Calculated properties

| Compound | Space group | Case | Functional | Result |
|---|---|---|---|---|
| Al1 Co1 O6 Te1 | C2/c | - | r2SCAN+U | maximum sphere-projected spin moment 3.08 μ_B; mean spin splitting ⟨ΔE_s⟩ of the filled bands (topmost 1 eV) 0.035 eV; splitting between spin-up and spin-down bands averaged over the bottom 1 eV of empty states 0.029 eV; energy change from the most favourable altermagnetic order to the most favourable competing order 9.7 meV per magnetic atom |
| Au1 Nb5 Pd4 | P4/mmm | - | DFT-r2SCAN | resistivity × MFP, worst axis 12.7 ×10⁻¹⁶ Ω m² |
| Cs2HgI4 | P21/m | - | r2SCAN+rVV10 | bandgap pressure coefficient α_P -201 meV/GPa; calculated hydrostatic deformation potential of the gap (dE_g/dlnV) 2.12 eV; calculated V(∂E_g^dir/∂V) 2.12 eV; bulk modulus 10.6 GPa |
| Ag3 Au1 Ba2 Sb4 | P-4m2 | - | r2SCAN+rVV10 | mean Bader charge on barium atoms 1.33 e; mean Bader charge on silver atoms -0.25 e; mean Bader charge on gold atoms -0.64 e; mean Bader charge on antimony atoms -0.32 e |
| Al1 Ca4 Ga2 | R-3m | - | DFT-r2SCAN | ε_2 at 0.5 eV excluding the intraband (Drude) term 45; ε_2 at 0.75 eV excluding the intraband (Drude) term 35; ε_2 at 1 eV excluding the intraband (Drude) term 23; ε_2 at 1.25 eV excluding the intraband (Drude) term 30; ε_2 at 1.5 eV excluding the intraband (Drude) term 25; ε_2 at 2 eV excluding the intraband (Drude) term 18 |
| Ti2VNiIr2Al2 | P-4m2 | - | DFT-r2SCAN | E_coh (SOC) 5.68 eV per atom |
| Y6SiSe3S2 | C2/m | - | DFT-r2SCAN | compression modulus 83 GPa |
| K3 O7 Pu2 | Cmc2_1 | - | r2SCAN+U | net μ_spin (SOC) 0.93 μB per formula unit |
| BaAgTeBr | P4/nmm | - | DFT-r2SCAN | r²SCAN energy gap without spin-orbit interaction 1.15 eV |
| Au1 Ba4 Se3 | Pm-3m | - | r2SCAN+rVV10 | ε_2 at 3 eV excluding the intraband (Drude) term 3.1; ε_2 at 5 eV excluding the intraband (Drude) term 4.5 |
| Ti6OS2 | C2/m | - | DFT-r2SCAN | ε_2 at 3 eV excluding the intraband (Drude) term 14; ε_2 at 5 eV excluding the intraband (Drude) term 7.3 |
| Au2 Ga1 Te3 | Cc | - | r2SCAN+rVV10 | N(E_F) including spin-orbit coupling 0.39 per eV per atom |
| Ta1 V4 W5 | P4/mmm | - | DFT-r2SCAN | lightness in the CIE L*a*b* color space 79; CIELAB a* (+ red, − green) 1; CIELAB b* 1; CIELAB chroma C* 1 |
| La3 Pt2 Sn3 | Cmcm | 119Sn Mössbauer spectrum | DFT-r2SCAN | site-averaged isomer shift δ_IS (CaSnO3 or SnO2 reference) 1.83 mm/s |
| Ga2 Hf1 Pd1 | P4/mmm | - | DFT-r2SCAN | Pd NQCC (absolute value) 6.70 MHz; position of the highest-frequency peak in the palladium NQR spectrum 2.01 MHz; Ga-site V_zz 7.85 ×10²¹ V/m²; EFG asymmetry (Ga) 0.28; Ga NQCC (absolute value) 32.5 MHz; position of the highest-frequency peak in the gallium NQR spectrum 16.4 MHz |
| Ag1 Ba2 Pt3 Si4 | P-4m2 | - | DFT-r2SCAN | E_f -0.7 eV per atom |
| Al4 Pd1 Zn1 | I4_1/amd | - | DFT-r2SCAN | mean atomic volume 17 Å³/atom |
| Gd3InN | Pm-3m | - | DFT-r2SCAN | compression modulus 86 GPa |
| Au1 Hf1 Zn1 | P-6m2 | - | DFT-r2SCAN | reflectivity at 450 nm 51 %; reflectivity at 550 nm 56 %; reflectivity at 633 nm 59 %; reflectivity at 650 nm 58 % |
| Cs2 Ge1 Li2 O4 | P-1 | - | DFT-r2SCAN | mean Bader charge on cesium atoms 0.83 e; mean Bader charge on lithium atoms 0.89 e; mean Bader charge on germanium atoms 2.34 e; mean Bader charge on oxygen atoms -1.45 e |
| K2 O6 Pu1 Si2 | R-3m | - | r2SCAN shifted to the HSE06 gap | ordinary-ray index of refraction at a wavelength of 589 nm 1.90; n (E ∥ c, λ = 589 nm) 1.92 |
| Ba2Sb2Te | I4/mmm | - | r2SCAN+rVV10 | Sb NQCC (absolute value) 670 MHz; position of the highest-frequency peak in the antimony NQR spectrum 201 MHz; Te-site V_zz 2.60 ×10²¹ V/m²; EFG asymmetry (Te) 0.00 |
| Y6CuAl5 | Cmmm | - | DFT-r2SCAN | Drude plasma frequency 2.92 eV; RMS Fermi velocity 4.19 ×10⁵ m/s; ρλ 25.6 ×10⁻¹⁶ Ω m²; lowest plasma frequency ω_p 2.77 eV; ħω_p (max) 3.00 eV; product of bulk resistivity and mean free path (ρ_0λ) along the optimal axis 23.6 ×10⁻¹⁶ Ω m² |
| AgCoPdO4 | Imma | - | r2SCAN+U shifted to the HSE06 gap | refractive index in the long-wavelength limit 3.12; optical permittivity ε_opt 9.73; n(589 nm) 4.17; birefringence in the long-wavelength limit 0.201; birefringence value (Δn) at λ = 589 nm 0.622; E_onset (direct absorption, α = 1/μm) 1.75 eV |